Q: What does ωB97M-V/SMD//B3LYP-D4 with no outer waters give for aqueous-phase [Nb(C₄H₄O₆)(OH)₃(H₂O)] (distorted octahedral, singlet, ligand bound by 1 alcohol O and 1 carboxyl O, protonated at alcohol O and carboxyl O; ligand, in any protonation state: L-tartrate)?
A: The Wiberg bond order from Nb to the ligand's alcohol O is 0.85, the Wiberg bond order from Nb to the ligand's carboxyl O is 0.47, the lowest Wiberg bond order from Nb to hydroxide is 0.95, the highest Wiberg bond order from Nb to hydroxide is 0.97 and the Wiberg bond order from Nb to water is 0.25.